Calculated properties

1. CuInPI (No. 24), neutral copper vacancy, 32-atom cell, μ_i = μ_i(pure element): PET-OMat-S+D3(BJ) (machine-learned potential) formation energy E_f 0.38 eV